{"compound": "Ru(0001) (clean surface)", "system": "reaction Ru(tmm)(CO)3 → Ru(tmm)(CO)2* + CO* (Ru(tmm)(CO)3 = tricarbonyl(trimethylenemethane)ruthenium) at a full inhibitor layer of butanoic acid (bound by nPrCOOH → C4H7O2* + ½ H2; 6.3 per nm²), 1.57 nm² cell", "method": "rev-vdW-DF2//r2SCAN+rVV10", "remark": "not checked against measurements; a surface atom is drawn up, over an unknown barrier; the inhibitors move aside, over an unknown barrier; the top may be a constrained point on the way into the layer", "apparent activation energy relative to the separated reactants [eV]": 6.66, "ΔE‡ shift of the TS level by the inhibitor (inhibited − uninhibited, best site on each) [eV]": 10.00}
{"compound": "clean TiN(100)", "system": "reaction C8H18O3P* + H2 → OctPO3H2 + H* at a full inhibitor layer of octylphosphonic acid (bound by OctPO3H2 → PC8H18O3* + ½ H2; 5.0 per nm²), 1.78 nm² cell", "method": "r2SCAN+rVV10", "remark": "this method missed its lab check on layers' densities and losses", "reaction energy from the separated reactants to the adsorbed products [eV]": 1.14, "ΔE_rxn (separated reactants → separated products) [eV]": 4.43, "desorption energy of the gaseous by-product [eV]": 3.30}
{"compound": "hydroxylated m-HfO2(-111) (2.3 terminal OH/nm², 2.3 bridging OH/nm²)", "system": "reaction [C6H6N]* + HfCl4 → Cl* + [C6H6N]HfCl3 at a full inhibitor layer of aniline (bound by aniline + OH* → C6H6N* + H2O; 4.6 per nm²), less one molecule per cell,, 1.31 nm² cell", "method": "HSE06-D3(BJ)//r2SCAN+rVV10", "remark": "not checked against measurements; from a constrained structure, not a true saddle; the top may be a constrained point on the way into the layer", "apparent activation energy relative to the separated reactants [eV]": -0.44, "surface reaction barrier starting from the adsorbed state [eV]": 0.35}
{"compound": "methylated a-SiO2 (SiOCH model) with 2.8 Si-CH3 and 1.4 OH per nm²", "system": "bis(N,N'-diisopropylacetamidinato)cobalt adsorbed, 1.45 nm² cell, gas at 10 Pa", "method": "transition-state theory on optB88-vdW//r2SCAN+rVV10", "remark": "not checked against measurements; one patch of a glass that a learned potential made; the slab may have a lower form", "log10(θ) at adsorption-desorption equilibrium for the intact molecule, 250 °C, reactions ignored": -3.1}
{"compound": "W(110) (clean surface)", "system": "reaction Hf(NMe2)4 → Hf(NMe2)3* + NMe2* (Hf(NMe2)4 = tetrakis(dimethylamido)hafnium) at a full inhibitor layer of octylphosphonic acid (bound by OctPO3H2 → PC8H18O3* + ½ H2; 5.4 per nm²), less one molecule per cell,, 1.48 nm² cell, gas at 10 Pa", "method": "transition-state theory on r2SCAN+rVV10", "remark": "not checked against measurements; a surface atom is drawn up, over an unknown barrier; from a constrained structure, not a true saddle; the inhibitors move aside, over an unknown barrier; the reference layer relaxed to a lower form; with estimated vibrations", "log10 A (s⁻¹), reaction from the adsorbed state, 250 °C": 8.2, "log10[k(250 °C)/s⁻¹] for the adsorbed precursor state reacting": -87.8}
{"compound": "Cu(111) (clean surface)", "system": "reaction Ru(tmm)(CO)3 → Ru(CO)3* + tmm* (Ru(tmm)(CO)3 = tricarbonyl(trimethylenemethane)ruthenium) at a full inhibitor layer of 1,2,4-triazole (bound by triazole → C2H2N3* + ½ H2; 5.4 per nm²), 1.48 nm² cell, gas at 10 Pa", "method": "transition-state theory on optB88-vdW//r2SCAN+rVV10", "remark": "not checked against measurements; a lower path may exist; from a constrained structure, not a true saddle; the final products' energy is unknown; the inhibitors move aside, over an unknown barrier; with estimated vibrations", "common logarithm of the net per-site reaction rate in s⁻¹ at 150 °C, competition from other reactions ignored": -18.1, "common logarithm of the net per-site reaction rate in s⁻¹ at 250 °C, competition from other reactions ignored": -14.7, "common logarithm of the net per-site reaction rate in s⁻¹ at 350 °C, competition from other reactions ignored": -12.4}
{"compound": "amorphous Al2O3 film surface with an areal OH density of 7.2/nm²", "system": "reaction [C6H6N]* + ZnEt2 → Et* + [C6H6N]ZnEt (ZnEt2 = diethylzinc) at a full inhibitor layer of aniline (bound by aniline + OH* → C6H6N* + H2O; 4.5 per nm²), 1.11 nm² cell, gas at 10 Pa", "method": "transition-state theory on ωB97M-V//r2SCAN+rVV10", "remark": "not checked against measurements; a higher saddle may lie on the way; one patch of a glass that a learned potential made; the slab has a lower form; with estimated vibrations", "log10[k(250 °C)/s⁻¹] for the adsorbed precursor state reacting": -10.5}